According to DFT (PBE), KAgCu6O4 in R-3m, rhombohedral has a direction-averaged hole mass m_h (harmonic mean) of 0.897 mₑ. According to DFT (PBEsol), CuAg3I4 in P-43m, cubic has a direction-averaged hole mass m_h (harmonic mean) of 0.383 mₑ, an arithmetic mean of the Voigt and Reuss shear moduli of 8.08 GPa, a polycrystalline Young's modulus (Hill) of 22.61 GPa, a frequency of the highest optical mode at Γ in the computed cell of 139.4 1/cm and a mixing energy relative to CuI and AgI in the F-43m structure of 4.901 meV/atom. According to PBE+D3(BJ), Pb2SnSiCl12 in C2, monoclinic (remark: doubtful) has a direction-averaged hole mass m_h (harmonic mean) of 3.524 mₑ. At the DFT-LDA level, MgCdZnTe3 in P63mc, hexagonal shows a direction-averaged hole mass m_h (harmonic mean) of 0.236 mₑ. According to DFT (PBE), Hf2PtNiGe2 in R3m has a direction-averaged hole mass m_h (harmonic mean) of 0.556 mₑ. At the r2SCAN+rVV10 level, WMo2S3Se3 in Cm, monoclinic shows a direction-averaged hole mass m_h (harmonic mean) of 0.692 mₑ. According to DFT (PBE), Li3NbTe2S2 in Cmm2, orthorhombic (remark: doubtful) has a direction-averaged hole mass m_h (harmonic mean) of 1.213 mₑ. At the PBE+D3(BJ) level, Cu2WS2Se2 in Cmm2, orthorhombic shows a direction-averaged hole mass m_h (harmonic mean) of 0.748 mₑ, an arithmetic mean of the Voigt and Reuss shear moduli of 19.41 GPa, a polycrystalline Young's modulus (Hill) of 47.78 GPa and a Poisson's ratio (Hill) of 0.231. At the DFT (PBEsol) level, Cd2Mg6Hg2S8TeSe in Pm shows a direction-averaged hole mass m_h (harmonic mean) of 0.339 mₑ and a mixing energy relative to Cd2Hg8S8TeSe and Cd2Mg8S8TeSe in the Pm structure of -0.983 meV/atom. According to DFT (PBEsol), Cd2Mg7ZnTe10 in Pm, monoclinic has a direction-averaged hole mass m_h (harmonic mean) of 0.347 mₑ and a mixing energy relative to CdZn4Te5 and CdMg4Te5 in the R3m structure of 5.205 meV/atom. At the DFT-LDA level, Bi3SbTe6 in Pm (remark: doubtful: the gap is so narrow that the bands may be inverted) shows a direction-averaged hole mass m_h (harmonic mean) of 0.119 mₑ. According to DFT (PBE), PbSnSTe in R3m, rhombohedral (remark: doubtful: the gap is so narrow that the bands may be inverted) has a direction-averaged hole mass m_h (harmonic mean) of 0.101 mₑ. At the r2SCAN meta-GGA level, LiMg4B3N6 in Im-3m shows a direction-averaged hole mass m_h (harmonic mean) of 1.114 mₑ and a frequency of the highest optical mode at Γ in the computed cell of 1902 1/cm. At the DFT (PBE) level, Ga2AlPAs2 in I-4m2, tetragonal shows a direction-averaged hole mass m_h (harmonic mean) of 0.179 mₑ. According to DFT (PBE), In2ScAlN4 in P2/m, monoclinic has a direction-averaged hole mass m_h (harmonic mean) of 0.464 mₑ, an arithmetic mean of the Voigt and Reuss shear moduli of 106.3 GPa, a polycrystalline Young's modulus (Hill) of 268.0 GPa, a frequency of the highest optical mode at Γ in the computed cell of 617.4 1/cm, a Poisson's ratio (Hill) of 0.260 and an isotropic aggregate V_P of 7.146 km s⁻¹. According to DFT (PBE), ZrGe2Si3N8 in C2/m (remark: doubtful) has a direction-averaged hole mass m_h (harmonic mean) of 0.890 mₑ. At the DFT (PBE) level, Na7LiO4 in P-43m, cubic (remark: doubtful) shows a direction-averaged hole mass m_h (harmonic mean) of 1.402 mₑ. According to PBE+D3(BJ), a sheet of GaS in R-3m (2 layers) has a direction-averaged hole mass m_h (harmonic mean) of 4.126 mₑ. According to DFT (PBE), Hg2Mg5ZnS4Se4 in P1, triclinic has a direction-averaged hole mass m_h (harmonic mean) of 0.420 mₑ and a mixing energy relative to HgZn3S2Se2 and HgMg3S2Se2 in the Cm structure of 8.691 meV/atom. According to r2SCAN+rVV10, Sb4SSe2Te3 in Cm (remark: doubtful: the gap is so narrow that the bands may be inverted) has a direction-averaged hole mass m_h (harmonic mean) of 0.107 mₑ. According to DFT (PBEsol), Li9P2N in R-3m, rhombohedral has a direction-averaged hole mass m_h (harmonic mean) of 0.931 mₑ, an arithmetic mean of the Voigt and Reuss shear moduli of 17.66 GPa, a polycrystalline Young's modulus (Hill) of 45.29 GPa, a frequency of the highest optical mode at Γ in the computed cell of 668.5 1/cm and a Poisson's ratio (Hill) of 0.282. At the SCAN level, Sc2Au2SnGe in P-4m2, tetragonal shows a direction-averaged hole mass m_h (harmonic mean) of 0.258 mₑ and a mixing energy relative to ScAuSn and ScAuGe in the F-43m structure of 13.38 meV/atom. According to DFT (PBEsol), ScInGaN3 in Cm, monoclinic has a direction-averaged hole mass m_h (harmonic mean) of 0.912 mₑ. According to DFT (PBE), Na2LiRh3O6 in C2/m (remark: doubtful) has a direction-averaged hole mass m_h (harmonic mean) of 3.917 mₑ.